low-density amorphous InGaZnO4 (4.75 g/cm³), O atom (neighbours In at 2.05 Å (which has 3 O), In at 2.06 Å (5 O), In at 2.09 Å (4 O); 4.13 Å from the defect) at an O vacancy (charge +1; the missing O was bonded to 2 In and 1 Zn; nearest metals In at 2.1 Å, Zn at 2.4 Å, Zn at 2.8 Å, Zn at 3.7 Å and Ga at 4.0 Å) by HSE06 on r²SCAN geometries (remark: not checked against measurements; a learned potential made the glass; this form is never the stable one in HSE06) => ¹⁷O isotropic hyperfine coupling constant -54.6 MHz, smallest-magnitude principal value of the ¹⁷O hyperfine tensor -42.8 MHz, ¹⁷O hyperfine principal value (intermediate in magnitude) -43.1 MHz, ¹⁷O hyperfine tensor eigenvalue of greatest magnitude -77.9 MHz
single Hf atom on freestanding monolayer 1H-MoSe2 with an O_Se substitutional defect in the upper face by RPBE on r²SCAN+rVV10 geometries (remark: the same calculation in r2SCAN+rVV10 missed its lab check; at its deepest site the atom has taken the place of one Mo, which it pushed off; a lower state that displaces an atom of the sheet isn't counted) => E_sheet + E_free atom − E_sheet+atom at the most stable site 3.74 eV, energy relative to an adatom on the pristine sheet at its deepest site -2.27 eV
Si, Sb-Au pair (SbSi–AuSi), charge +1, spin 1/2, about Cs symmetry, nucleus: Si with 3 Si at 2.31 to 2.40 Å and 1 Au at 2.41 Å, 4.02 Å from the atom with the most spin, mean of 2 alike by PBEsol on HSE06 geometries (remark: the ground state is unsure; the isotropic part lacks core polarization) => ²⁹Si isotropic hyperfine coupling constant -9.85 MHz, A_dip(²⁹Si) (A∥ = A_iso + 2A_dip) -5.23 MHz
β-Ga2O3 (C2/m) with Mn on 4.17% of the Ga sites (1.6×10²¹ cm⁻³), periodic array of neutral dopants, site beside 6 O, at the undoped r2SCAN lattice, lowest competing form, site symmetry 1 by DFT-r2SCAN (remark: not checked against measurements) => energy relative to the preferred form with site symmetry m 0.00 eV, mean nearest-neighbour distance of manganese 2.020 Å, shortest Mn nearest-neighbor distance 1.914 Å, d_max(Mn–NN) 2.211 Å, off-site displacement of the manganese atom 0.03 Å, magnetic moment per impurity atom 4 μ_B
HfZrO4 (space group Pc), C on O's site next to Si on Hf's site, polar orthorhombic phase, Hf and Zr in alternate (001) planes, charge +1, spin 1/2, on the O site with 2 Hf and 1 Zr at a mean 2.11 Å, about C1 symmetry by PBEsol on HSE06 geometries => summed spin population Σρ(C) 0.69 electrons, summed spin population Σρ(Hf) 0.02 electrons, summed spin population Σρ(O) 0.24 electrons, summed spin population Σρ(Si) 0.03 electrons, summed spin population Σρ(Zr) 0.02 electrons
diffusion of Si within the plane of the Σ3 (112)/[1-10] symmetric tilt GB of FCC Ir by DFT-r2SCAN (remark: this method missed its lab check) => segregation energy from the energetically most favorable site in bulk iridium (negative if exothermic) -0.50 eV
GaAs, Ti in an interstitial position (Ti_i), charge +2, spin 1, about C3v symmetry, nucleus: Ga with 4 As at 2.36 to 2.53 Å and 1 Ti at 2.71 Å, 2.71 Å from the atom with the most spin by PBEsol on HSE06 geometries (remark: the isotropic part lacks core polarization) => Fermi contact term for ⁶⁹Ga -13.3 MHz, Ga-69 dipolar hyperfine constant A_dip (A∥ = A_iso + 2A_dip) 0.01 MHz
amorphous phase of In-Ga-Zn-O with 2:1:2 cation stoichiometry, O atom (bonded to 2 Ga and 1 Zn; to 1 In, 2 Ga and 1 Zn without the defect; 3.30 Å from the defect) at interstitial H (charge -1; as a hydroxyl; nearest metals Zn at 2.3 Å, Zn at 2.4 Å, In at 2.4 Å, Zn at 2.5 Å and Ga at 3.3 Å) by DFT-r2SCAN (remark: not checked against measurements; a learned potential made the glass; it may ionize in a larger cell; metals trap two of the electrons, and in HSE06 such forms are almost never as stable as charge +1; without the cell's charged background, about 0.2 eV higher per unit of positive charge; with the core hole its sign may differ) => initial-state O 1s core-level shift (CLS) from the mean O binding energy in the defect-free film 0.20 eV, initial-state O 1s core-level shift (CLS) from the same atom's binding energy in the pristine structure -0.63 eV
reaction SiH3CH3* → SiH2CH3* + H* on Si-terminated MnP-type RhSi(011) (axes b < a < c) precovered with 20.2 Rh per nm², 1.58 nm² cell by rev-vdW-DF2 (remark: this method missed its lab check on clean surfaces' barriers; the saddle has no imaginary mode on a rigid slab; the saddle is mainly another motion than the bond's breaking; further bonds break past the saddle; it binds differently on the clean surface) => ΔEa,app (covered − clean), with gas-phase reference states -0.76 eV
interstitial H near the interface of nitrided SiO2 on Si0.75Ge0.25(110) strained to Si, 9.5 Å into the Si0.75Ge0.25 from interface 1, bonded to 2 Si at charge +1, bonded to 1 Si at charge -1 by TASK (remark: one site in one model; shallow levels aren't counted) => energetically favoured charge state with EF at the top of the Si0.75Ge0.25 valence band 1 e, q (EF at Si0.75Ge0.25 CBM) -1 e
a-In-Zn-O (cation ratio In:Zn = 1:3), O atom (bonded to 4 Zn; 2.77 Å from the defect) at interstitial H (charge -1; as H on metal; nearest metals Zn at 1.6 Å, Zn at 1.7 Å, Zn at 2.8 Å, Zn at 3.1 Å and Zn at 3.2 Å) by HSE06 on r²SCAN geometries (remark: such values missed their lab check; a learned potential made the glass; usually not the lowest form at this charge; includes a lasting rearrangement of the glass) => ¹⁷O quadrupole coupling C_Q (eQV_zz/h) 1.94 MHz
reaction AlH(Cp)* → Al(Cp)* + H* on Al/Cu-terminated η2-CuAl(001) (axes b < c < a) by rev-vdW-DF2 (remark: this method missed its lab check) => activation barrier relative to the adsorbed reactant 0.41 eV
a Si dangling bond (backed by two Si and one O) near the interface of Al2O3 on Si(001), 0.6 Å into the Si from interface 2, the lower (001) face of Si against Al2O3, total charge 0, reaction: Si• + HF → Si-F + H by r²SCAN+rVV10 (remark: one path at one site in one model; an end point may not be fully relaxed; not checked against measurements) => reaction energy at infinite separation of reactants and products -0.28 eV
alpha-Al2O3 (space group R-3c), Hf-Ca pair (HfAl–CaAl), charge -1, spin 1/2, about C3 symmetry, nucleus: O with 3 Al at 1.83 to 1.97 Å and 1 Hf at 2.06 Å, 2.06 Å from the atom with the most spin, mean of 3 alike by DFT-HSE06 => smallest-magnitude principal value of the ¹⁷O hyperfine tensor -4.39 MHz, intermediate-magnitude principal value of the ¹⁷O hyperfine tensor 4.41 MHz, ¹⁷O A-tensor eigenvalue of largest magnitude 4.58 MHz, core correction A1c to the ¹⁷O Fermi-contact hyperfine coupling 1.36 MHz
3C-SiC (space group F-43m), O at the C position (OC), charge +1, 1 unpaired electron by r²SCAN + T-matrix (remark: not checked against measurements; the defect's scattering is probably a little low; a charged defect's resonance can depend on the cell's size; leaves out scattering by the defect's spin or reorientation) => minimum resonant phonon-scattering frequency, sharp or broad, from the phase shifts δ(ω) 4.6 THz
SiO2 on Si0.5Ge0.5(001) strained to the silicon lattice, Si dangling bond (backed by two Si and one Ge, a centre of the Pb family) near the interface, 0.9 Å into the Si0.5Ge0.5 from interface 1, total charge 0, reaction: Si-H → H in one of that atom's back bonds by r²SCAN + harmonic transition-state theory (remark: one path at one site in one model; only H's modes are counted, with one too many at the saddle; no tunnelling; the same calculation in HSE06 missed its lab check) => factor by which the forward reaction is faster with hydrogen than with deuterium at 125 °C 1.0, factor by which the forward reaction is faster with hydrogen than with deuterium at 400 °C 1.0
Ti(CH3)Cl3 adsorbate on Al-terminated Al3Ti(110) bearing 10.7 C atoms nm⁻², 1.4 nm² cell by RPBE//rev-vdW-DF2 (remark: the same calculation in rev-vdW-DF2 missed its lab check on clean surfaces; the surface itself rearranges; the layer rearranges into a lower form than its reference; an adsorbed state may be short-lived; it may split as it lands; may include a further rebuilding of the surface) => chemisorption or physisorption energy (negative if bound) -2.49 eV, ΔE_ads relative to the clean surface (positive = weaker adsorption) -1.58 eV
luzonite-type Ga3AlAs4, P at the Ga position (PGa), an ordered alloy by DD-RSH-CAM => zero-phonon line for hole capture in charge state 0 1.10 eV, relaxation energy for hole capture in charge state 0 0.15 eV, average phonon energy for hole capture in charge state 0 29 meV, lower bound on the Huang–Rhys factor S for hole capture in charge state 0 5.3, classical energy barrier for hole capture by multiphonon emission at charge 0 1.49 eV, photoluminescence peak energy for radiative recombination of a valence-band hole with the defect in charge state 0 0.95 eV
Si/Ce co-doped tetragonal Hf0.5Zr0.5O2 (P42/nmc) with 3.12% Si and 3.12% Ce on the cation sites, stress-free, one quasi-random Hf15Zr15SiCeO64 cell by DFT-HSE06 (remark: not checked against measurements; the tetragonal cell is distorted, and is tetragonal only on average) => calculated bandgap (counting any defect levels) 4.20 eV
a-Ga-Zn-O (cation ratio Ga:Zn = 2:1), O atom (bonded to 3 Ga at 1.83 to 1.98 Å), defect-free, quenched sample 5 by r²SCAN with semicore states (remark: such values missed their lab check; a learned potential made the glass) => ¹⁷O quadrupole coupling C_Q (eQV_zz/h) 4.53 MHz
W_Al substitutional defect at the Σ9 (221)[1-10] symmetric tilt GB in NiAl (CsCl type), substituting for Al 2.2 Å from the boundary plane, one solute atom per 0.74 nm² by DFT-r2SCAN (remark: not checked against measurements) => E_seg relative to a substitutional site in bulk NiAl (negative if bound) -0.78 eV
a-Ga-Zn-O (cation ratio Ga:Zn = 1:1), O atom (bonded to 1 Ga and 2 Zn at 1.84 to 1.99 Å), defect-free, quenched sample 5 by r²SCAN with semicore states (remark: such values missed their lab check; a learned potential made the glass) => ¹⁷O quadrupole coupling C_Q (eQV_zz/h) 4.51 MHz
(CH3)3CNH2* → (CH3)3CNH* + H* on Mo(110) precovered with 10.7 F/nm², 1.12 nm² cell by harmonic transition-state theory on r²SCAN+rVV10//rev-vdW-DF2 (remark: the same calculation in rev-vdW-DF2 missed its lab check on clean surfaces' barriers; the layer rearranges into a higher form than its reference, and a lower one may exist; the layer has a lower arrangement that the search missed; may be too fast, as any rise to the separated fragments isn't counted) => log10(kf/s⁻¹) at 200 °C 3.4, log10(kf/s⁻¹) at 300 °C 5.0, log10(kf/s⁻¹) at 400 °C 6.2
tetragonal NbAl3 (space group I4/mmm), P diffusing interstitially, at the highest saddle for diffusion within the (001) plane, P next to 5 Al and 2 Nb, host Al displaced off the lattice sites by DFT-r2SCAN => shortest phosphorus-aluminum distance 2.16 Å, shortest phosphorus-niobium distance 2.31 Å, off-centre distance of phosphorus from the closest ideal aluminum site (vacated) 0.80 Å, P hop length 2.17 Å